Computed values

When an isolated system of one neutral oxygen atom and one neutral lead atom (putative electronic ground state) is calculated with scalar-relativistic r²SCAN, the highest occupied orbital energy (1.1 Å apart) is -2.87 eV, the highest occupied orbital energy (1.2 Å apart) is -3.55 eV, the highest occupied orbital energy (1.3 Å apart) is -4.38 eV, the highest occupied orbital energy (1.4 Å apart) is -5.09 eV, the highest occupied orbital energy (1.5 Å apart) is -5.62 eV and the highest occupied orbital energy (1.6 Å apart) is -6.00 eV.